First-principles data

| Compound | Theory | Remark | Thermochemical threshold energy at 0 K [eV] |
|---|---|---|---|
| gas-phase dissociative electron attachment e⁻ + Ta(NtBu)F2 → TaF2⁻ + NtBu | r2SCAN-D4//ωB97X-D3(BJ) | not checked against measurements; a ground state's spin is unsure | 4.80 |
| the gas-phase dissociative ionization e⁻ + Nb(NtBu)H → NbH + NtBu⁺ (rearranged) + 2 e⁻ | CCSD(T)//ωB97X-D3(BJ) | not checked against measurements; some of this molecule's thresholds have a large triples correction | 11.84 |